{"formula": "initially clean monoclinic WO3(001) with 0.9 O per nm² each replaced by 2 Cl", "case": "surface area of 1.08 nm² per cell", "xc": "r2SCAN+rVV10", "mean net atomic charge (Bader) of added Cl with 1 W neighbors [e]": -0.50, "r(Cl-W), average bond length for added Cl atoms bonded to 1 W [angstrom]": 2.325}
{"formula": "AlN(0001), with OH on three in four of the top Al atoms and H2O on the rest, after adsorbing 4.0 HF per nm²", "case": "1.00 nm² cell", "xc": "r2SCAN+rVV10", "remark": "a rebuilt layer, which a real surface needn't reach; the polar slab has an unscreened field; the starting surface has a lower form", "mean net atomic charge (Bader) of added F with 1 Al neighbors [e]": -0.89, "r(F-Al), average bond length for added F atoms bonded to 1 Al [angstrom]": 1.685}
{"formula": "hydroxylated monoclinic ZrO2(001) with 7.5 μ-OH per nm², after adsorbing 7.5 HF/nm²", "case": "surface area of 1.07 nm² per cell", "xc": "r2SCAN+rVV10", "remark": "a rebuilt layer, which a real surface needn't reach", "mean net atomic charge (Bader) of added H with 1 O neighbors [e]": 0.63, "r(H-O), average bond length for added H atoms bonded to 1 O [angstrom]": 0.976}
{"formula": "α-quartz SiO2(10-10) with 7.6 vicinal silanols per nm², after adsorbing 1.5 HF per nm²", "case": "surface area of 1.31 nm² per cell", "xc": "r2SCAN+rVV10", "mean net atomic charge (Bader) of added H with 1 O neighbors [e]": 0.60, "r(H-O), average bond length for added H atoms bonded to 1 O [angstrom]": 0.966}
{"formula": "MgO(111), fluorinated (13.1 μ-F per nm²), with 1.1 HF adsorbed per nm²", "case": "surface area of 0.92 nm² per cell", "xc": "r2SCAN+rVV10", "mean net atomic charge (Bader) of added F with 1 H neighbors [e]": -0.74, "r(F-H), average bond length for added F atoms bonded to 1 H [angstrom]": 0.927}
{"formula": "OH/H-terminated Ge(100)-(2×1), one OH and one H per dimer with the OH all on one side of the row, with 2.3 OH per nm² replaced by Cl", "case": "surface area of 1.28 nm² per cell", "xc": "r2SCAN+rVV10", "mean net atomic charge (Bader) of added Cl with 1 Ge neighbors [e]": -0.55, "r(Cl-Ge), average bond length for added Cl atoms bonded to 1 Ge [angstrom]": 2.179}